Computed values

transition-state theory on rev-vdW-DF2//r2SCAN+rVV10 predicts that the reaction Ru(EtCp)(dmpd) → C14H19Ru* + H* (by C-H scission; Ru(EtCp)(dmpd) = (2,4-dimethylpentadienyl)(ethylcyclopentadienyl)ruthenium) at a full inhibitor layer of aniline (bound by aniline → C6H6N* + ½ H2; 5.4 per nm²), less one molecule per cell, on pristine Cu(111) (at a gas pressure of 10 Pa, in a 1.48 nm² simulation cell) (remark: not checked against measurements; a structure isn't fully relaxed; a surface atom is drawn up, over an unknown barrier; from a constrained structure, not a true saddle; with estimated vibrations) has a kB T² d ln k/dT for the reaction from the adsorbed state at 250 °C of 3.04 eV, a lg(k/s⁻¹) for the reaction starting from the adsorbed state, 250 °C of -15.2 and a log10 of the reaction probability at 250 °C of -29.8. transition-state theory on rev-vdW-DF2//r2SCAN+rVV10 predicts that the reaction N-H* + Ru(EtCp)2 → N-Ru(EtCp)* + EtCpH (Ru(EtCp)2 = bis(ethylcyclopentadienyl)ruthenium) at a full inhibitor layer of (3-aminopropyl)triethoxysilane (bound by APTES → SiC9H22NO3* + H*; 1.7 per nm²), less one molecule per cell, on amorphous Si3N4 with 4.3 NH2 and 4.3 NH per nm² (1.16 nm² cell, gas at 10 Pa) (remark: not checked against measurements; an unconfirmed saddle; its edge-sharing tetrahedra may be unusually reactive; one patch of a glass that a learned potential made; the slab has a lower form; with estimated vibrations) has a kB T² d ln k/dT for the reaction from the adsorbed state at 250 °C of 2.33 eV, a lg(k/s⁻¹) for the reaction starting from the adsorbed state, 250 °C of -9.5, a lg(k_rev/s⁻¹), T = 250 °C of 11.4 and a log10 of the reaction probability at 250 °C of -19.4. transition-state theory on HSE06-D3(BJ)//r2SCAN+rVV10 gives the reaction O-H* + HfCl4 → O-HfCl3* + HCl at a full inhibitor layer of pyridine (bound by pyridine → C5H4N* + H*; 2.0 per nm²) on a-MoO3 with 4.1 OH/nm² (Mo native oxide model) (at a gas pressure of 10 Pa, in a 1.46 nm² simulation cell) (remark: not checked against measurements; from a constrained structure, not a true saddle; its electronic state is in doubt; one patch of a glass that a learned potential made; with estimated vibrations) a kB T² d ln k/dT for the reaction from the adsorbed state at 250 °C of 1.19 eV and a lg(k/s⁻¹) for the reaction starting from the adsorbed state, 250 °C of 1.6. transition-state theory on r2SCAN+rVV10 gives the reaction [C8H17S]* + Hf(NMe2)4 → NMe2* + [C8H17S]Hf(NMe2)3 (Hf(NMe2)4 = tetrakis(dimethylamido)hafnium) at a full inhibitor layer of 1-octanethiol (bound by OctSH + OH* → C8H17S* + H2O; 4.2 per nm²) on amorphous HfO2 with 6.7 OH per nm² (1.19 nm² cell, gas at 10 Pa) (remark: not checked against measurements; a higher saddle may lie on the way; from a constrained structure, not a true saddle; one patch of a glass that a learned potential made; with estimated vibrations) a kB T² d ln k/dT for the reaction from the adsorbed state at 250 °C of 2.76 eV, a log10(ν / s⁻¹) of the reaction out of the adsorbed state at 250 °C of 7.5, a lg(k/s⁻¹) for the reaction starting from the adsorbed state, 250 °C of -19.1, a lg(k_rev/s⁻¹), T = 250 °C of 12.9 and a log10 of the reaction probability at 250 °C of -32.8. transition-state theory on optB88-vdW//r2SCAN+rVV10 predicts that the reaction MoO2(acac)2 → MoO(acac)2* + O* (MoO2(acac)2 = bis(acetylacetonato)dioxomolybdenum) at a full inhibitor layer of butanethiol (bound by BuSH → C4H9S* + ½ H2; 6.1 per nm²) on bare W(110) (1.48 nm² cell, gas at 10 Pa) (remark: not checked against measurements; from a constrained structure, not a true saddle; with estimated vibrations) has a kB T² d ln k/dT for the reaction from the adsorbed state at 250 °C of 5.78 eV, a lg(k/s⁻¹) for the reaction starting from the adsorbed state, 250 °C of -46.6 and a log10 of the reaction probability at 250 °C of -57.7. transition-state theory on optB88-vdW//r2SCAN+rVV10 predicts that the reaction Hf(OtBu)4 → C16H35HfO4* + H* (by C-H scission; Hf(OtBu)4 = tetrakis(tert-butoxo)hafnium) at a full inhibitor layer of (dimethylamino)trimethylsilane (bound by SiMe3(NMe2) → SiC5H14N* + ½ H2; 1.9 per nm²) on pristine Ru(0001) (at a gas pressure of 10 Pa, in a 1.57 nm² simulation cell) (remark: not checked against measurements; an unconfirmed saddle; the inhibitors move aside, over an unknown barrier; with estimated vibrations) has a kB T² d ln k/dT for the reaction from the adsorbed state at 250 °C of 1.02 eV and a lg(k/s⁻¹) for the reaction starting from the adsorbed state, 250 °C of 1.5. transition-state theory on optB88-vdW//r2SCAN+rVV10 gives the reaction [C4H9S]* + Hf(NMe2)4 → NMe2* + [C4H9S]Hf(NMe2)3 (Hf(NMe2)4 = tetrakis(dimethylamido)hafnium) at a full inhibitor layer of butanethiol (bound by BuSH → C4H9S* + ½ H2; 7.0 per nm²) on pristine Rh(111) (at a gas pressure of 10 Pa, in a 0.99 nm² simulation cell) (remark: not checked against measurements; a surface atom is drawn up, over an unknown barrier; an inhibitor lifts off the surface, over an unknown barrier; from a constrained structure, not a true saddle; its electronic state is in doubt; r2SCAN+rVV10's magnetism here may be an artefact; with estimated vibrations) a kB T² d ln k/dT for the reaction from the adsorbed state at 250 °C of 3.31 eV, a lg(k/s⁻¹) for the reaction starting from the adsorbed state, 250 °C of -23.4 and a log10 of the reaction probability at 250 °C of -36.5. transition-state theory on optB88-vdW//r2SCAN+rVV10 gives the reaction Ru(tmm)(CO)3 → Ru(tmm)(CO)2* + CO* (Ru(tmm)(CO)3 = tricarbonyl(trimethylenemethane)ruthenium) at a full inhibitor layer of dichlorodimethylsilane (bound by SiMe2Cl2 → SiC2H6Cl* + Cl*; 1.7 per nm²), less one molecule per cell, on bare TiN(100) (1.78 nm² cell, gas at 10 Pa) (remark: not checked against measurements; from a constrained structure, not a true saddle; its electronic state is in doubt; with estimated vibrations) a kB T² d ln k/dT for the reaction from the adsorbed state at 250 °C of 1.04 eV, a lg(k/s⁻¹) for the reaction starting from the adsorbed state, 250 °C of 3.1 and a log10(r_fwd / s⁻¹) per site at 250 °C, reverse reaction neglected of -0.8. transition-state theory on r2SCAN+rVV10 gives the reaction Mo(CO)2(NO)* + H2 → Mo(CO)(NO)(H2)* + CO (with further changes of bonds, with the co-reactant's H-H bond parted) on hydroxylated monoclinic ZrO2(-111), with 4.5 bridging OH per nm², carrying the product of O-H* + Mo(MeCp)(CO)2(NO) → O-Mo(CO)2(NO)* + MeCpH (1.33 nm² cell, gas at 10 Pa) (remark: not checked against measurements; the reference surface relaxed to a lower form) a kB T² d ln k/dT for the reaction from the adsorbed state at 250 °C of 0.93 eV, a log10(ν / s⁻¹) of the reaction out of the adsorbed state at 250 °C of 10.1, a lg(k/s⁻¹) for the reaction starting from the adsorbed state, 250 °C of 1.1, a lg(k_rev/s⁻¹), T = 250 °C of 12.4 and a log10 of the reaction probability at 250 °C of -11.2. transition-state theory on rev-vdW-DF2//r2SCAN+rVV10 predicts that the reaction Ge-H* + Si3H8 → Ge-SiH(SiH3)2* + H2 on Si0.5Ge0.5(100)-(2×1), with one H on each dimer atom (1.22 nm² cell, gas at 10 Pa) (remark: this method missed its lab check on sticking probabilities; one random arrangement of the alloy) has a kB T² d ln k/dT for the reaction from the adsorbed state at 250 °C of 1.63 eV, a lg(k/s⁻¹) for the reaction starting from the adsorbed state, 250 °C of -3.0, a lg(k_rev/s⁻¹), T = 250 °C of -8.4 and a log10 of the reaction probability at 250 °C of -16.7. transition-state theory on r2SCAN+rVV10 gives the reaction O-H* + MoO2Cl2 → O-MoO2Cl* + HCl at a full inhibitor layer of (dimethylamino)dimethyl(octyl)silane (bound by SiMe2(nOct)(NMe2) + H* → SiC10H23* + C2H7N; 2.8 per nm²), less one molecule per cell, on a-SiO2 with an OH site density of 4.1 sites/nm² (at a gas pressure of 10 Pa, in a 1.45 nm² simulation cell) (remark: not checked against measurements; one patch of a glass that a learned potential made; the reference layer relaxed to a lower form; the slab has a lower form; with estimated vibrations) a kB T² d ln k/dT for the reaction from the adsorbed state at 400 °C of 0.92 eV, a log10(ν / s⁻¹) of the reaction out of the adsorbed state at 400 °C of 13.2, a lg(k/s⁻¹) for the reaction starting from the adsorbed state, 400 °C of 6.4, a lg(k_rev/s⁻¹), T = 400 °C of 12.3 and a log10 of the reaction probability at 400 °C of -7.3. transition-state theory on rev-vdW-DF2//r2SCAN+rVV10 gives the reaction Ru(PhEt)(Et-chd) → Ru(PhEt)* + Et-chd (Ru(PhEt)(Et-chd) = (1-ethyl-1,4-cyclohexadiene)(ethylbenzene)ruthenium) on amorphous WO3 with 4.1 OH per nm² (a model of tungsten's native oxide) (1.46 nm² cell, gas at 10 Pa) (remark: this method missed its lab check on sticking probabilities; a lower path may exist; an electron probably moves on adsorption; an upper limit; crowded by its periodic images; from a constrained structure, not a true saddle; one patch of a glass that a learned potential made; the adsorbed molecule is an ion; with estimated vibrations) a kB T² d ln k/dT for the reaction from the adsorbed state at 250 °C of 1.06 eV and a lg(k/s⁻¹) for the reaction starting from the adsorbed state, 250 °C of 2.2. transition-state theory on r2SCAN+rVV10 predicts that the reaction Ru(tmm)(CO)3 → C7H5O3Ru* + H* (by C-H scission; Ru(tmm)(CO)3 = tricarbonyl(trimethylenemethane)ruthenium) at a full inhibitor layer of butanal (bound by butanal → C4H7O* + ½ H2; 5.4 per nm²) on pristine Pt(111) (at a gas pressure of 10 Pa, in a 1.67 nm² simulation cell) (remark: not checked against measurements; a higher saddle may lie on the way; an unconfirmed saddle; the inhibitors move aside, over an unknown barrier; the reference layer relaxed to a lower form; with estimated vibrations) has a kB T² d ln k/dT for the reaction from the adsorbed state at 250 °C of 2.92 eV, a log10(ν / s⁻¹) of the reaction out of the adsorbed state at 250 °C of 11.8, a lg(k/s⁻¹) for the reaction starting from the adsorbed state, 250 °C of -16.4, a lg(k_rev/s⁻¹), T = 250 °C of 5.3 and a log10 of the reaction probability at 250 °C of -31.3. transition-state theory on r2SCAN+rVV10 gives the reaction Ru(PhEt)(Et-chd) → C16H21Ru* + H* (by C-H scission, with further changes of bonds; Ru(PhEt)(Et-chd) = (1-ethyl-1,4-cyclohexadiene)(ethylbenzene)ruthenium) on bare C54-TiSi2(001) (1.57 nm² cell, gas at 10 Pa) (remark: this method missed its lab check on sticking probabilities; a lower path may exist; crowded by its periodic images; other bonds change too; the adsorbed molecule has a nearly broken bond; the slab has a lower form) a kB T² d ln k/dT for the reaction from the adsorbed state at 250 °C of 0.63 eV, a log10(ν / s⁻¹) of the reaction out of the adsorbed state at 250 °C of 12.0 and a lg(k/s⁻¹) for the reaction starting from the adsorbed state, 250 °C of 5.9. transition-state theory on rev-vdW-DF2//r2SCAN+rVV10 gives the reaction MoCl5 → MoCl4* + Cl* at a full inhibitor layer of 3-hexyne (bound by hexyne + H* → C6H11*; 2.8 per nm²) on wz-CoO(0001) with 5.7 bridging OH nm⁻², as a model of the native oxide on cobalt (at a gas pressure of 10 Pa, in a 1.40 nm² simulation cell) (remark: not checked against measurements; from a constrained structure, not a true saddle; its electronic state is in doubt; the adsorbed precursor is ionized, so this holds only at about one per cell; this method nearly closes the oxide's gap; with estimated vibrations) a kB T² d ln k/dT for the reaction from the adsorbed state at 400 °C of 1.55 eV, a lg(k/s⁻¹) for the reaction starting from the adsorbed state, 400 °C of 0.5 and a log10(r_fwd / s⁻¹) per site at 400 °C, reverse reaction neglected of -5.3. transition-state theory on HSE06-D3(BJ)//r2SCAN+rVV10 predicts that the reaction O-H* + MoCl5 → O-MoCl4* + HCl at a full inhibitor layer of (dimethylamino)trimethylsilane (bound by SiMe3(NMe2) + H* → SiC3H9* + C2H7N; 3.4 per nm²), less one molecule per cell, on Si(100)(2×1) saturated with one OH/H pair per dimer (all OH on one side of the row) (at a gas pressure of 10 Pa, in a 1.18 nm² simulation cell) (remark: not checked against measurements; an electron may have moved between the precursor and the surface; its electronic state is in doubt; with estimated vibrations) has a kB T² d ln k/dT for the reaction from the adsorbed state at 400 °C of 1.34 eV and a lg(k/s⁻¹) for the reaction starting from the adsorbed state, 400 °C of 1.1. transition-state theory on optB88-vdW//r2SCAN+rVV10 predicts that the reaction MoF6 → MoF5* + F* on hydroxylated hexagonal La2O3(0001) slab with a surface OH concentration of 10.0 nm⁻² (at a gas pressure of 10 Pa, in a 1.20 nm² simulation cell) (remark: r2SCAN+rVV10 missed its lab check on sticking probabilities; includes a surface proton's move; other bonds change too; the slab has a lower form; the surface has many forms, and lower ones may exist) has a kB T² d ln k/dT for the reaction from the adsorbed state at 250 °C of 0.77 eV, a lg(k/s⁻¹) for the reaction starting from the adsorbed state, 250 °C of 7.1 and a log10(r_fwd / s⁻¹) per site at 250 °C, reverse reaction neglected of 4.2. transition-state theory on ωB97M-V//r2SCAN+rVV10 gives the reaction Ru(tmm)(CO)3 → Ru(tmm)(CO)2* + CO (Ru(tmm)(CO)3 = tricarbonyl(trimethylenemethane)ruthenium) at a full inhibitor layer of (dimethylamino)trimethylsilane (bound by SiMe3(NMe2) → SiMe3(NMe2)*; 0.9 per nm²) on non-crystalline Al2O3 with an areal fluorine density of 7.2 atoms nm⁻² (at a gas pressure of 10 Pa, in a 1.11 nm² simulation cell) (remark: not checked against measurements; one patch of a glass that a learned potential made; the slab has a lower form; with estimated vibrations) a kB T² d ln k/dT for the reaction from the adsorbed state at 250 °C of 1.64 eV, a lg(k/s⁻¹) for the reaction starting from the adsorbed state, 250 °C of -1.9, a lg(k_rev/s⁻¹), T = 250 °C of 12.1 and a log10 of the reaction probability at 250 °C of -11.5.